compound	symmetry	functional	mean surface energy of the equilibrium shape [J/m²]	share of the equilibrium shape on its main form of face [%]	flatness of the equilibrium shape	elongation of the equilibrium shape	sphericity of the equilibrium shape	formation energy of a 5 nm particle [eV per atom]
CsHf16Si16Sb9Te7	No. 8	r²SCAN+rVV10	0.42	76	6.76	1	0.54	-0.535